Crystal	Case	Theory	Remark	Energy relative to the polar orthorhombic Pca2_1 film [meV per formula unit]
P42/nmc-phase Hf0.5Zr0.5O2 whose cation sites are 6.25% Sc and whose O sites are 1.56% vacant, the vacancies compensating the dopant	εxx = εyy = 0% referred to the polar phase's (001) plane, this phase's own lowest-energy orientation, one SQS realization, Hf15Zr15Sc2O63	r2SCAN meta-GGA	the same calculation in r2SCAN+rVV10 missed its lab check	43.3
antipolar orthorhombic (Pbca) ZrO2 with Ti on 6.25% of the cation sites	clamped to the polar phase's (001) plane at 0% biaxial strain, in its own lowest orientation, one quasi-random Zr30Ti2O64 cell	r2SCAN meta-GGA	not checked against measurements	-2.1
P42/nmc-phase Hf0.5Zr0.5O2 whose cation sites are 6.25% Gd and whose O sites are 1.56% vacant, the vacancies compensating the dopant	εxx = εyy = 0% referred to the polar phase's (111) plane, this phase's own lowest-energy orientation, one SQS realization, Hf15Zr15Gd2O63	DFT (PBEsol)	the same calculation in r2SCAN+rVV10 missed its lab check; the tetragonal cell is distorted, and is tetragonal only on average	15.2
Al-substituted m-phase ZrO2 (P21/c) with an Al cation fraction of 6.25% and a compensating O-vacancy fraction of 1.56%	εxx = εyy = +2% referred to the polar phase's (111) plane, this phase's own lowest-energy orientation, one SQS realization, Zr30Al2O63	DFT (PBEsol)	not checked against measurements; the polar phase is strongly distorted	3.8
antipolar orthorhombic Pbca HfO2 with a titanium cation fraction of 6.25%	εxx = εyy = +1% referred to the polar phase's (111) plane, this phase's own lowest-energy orientation, one SQS realization, Hf30Ti2O64	HSE06 on r2SCAN+rVV10 geometries	not checked against measurements	-1.5
Ca-substituted m-phase Hf0.5Zr0.5O2 (P21/c) with a Ca cation fraction of 3.12% and a compensating O-vacancy fraction of 1.56%	εxx = εyy = 0% referred to the polar phase's (001) plane, this phase's own lowest-energy orientation, one SQS realization, Zr16Hf15CaO63	DFT-LDA	not checked against measurements	-31.4
antipolar orthorhombic (Pbca) Hf0.5Zr0.5O2 with Al on 6.25% of the cation sites and compensating vacancies on 1.56% of the O sites	clamped to the polar phase's (111) plane at +2% biaxial strain, in its own lowest orientation, one quasi-random Hf15Zr15Al2O63 cell	r2SCAN meta-GGA	not checked against measurements	14.8
P42/nmc-phase ZrO2 whose cation sites are 3.12% Sr and whose O sites are 1.56% vacant, the vacancies compensating the dopant	εxx = εyy = -2% referred to the polar phase's (111) plane, this phase's own lowest-energy orientation, one SQS realization, Zr31SrO63	DFT-LDA	the same calculation in r2SCAN+rVV10 missed its lab check	-21.7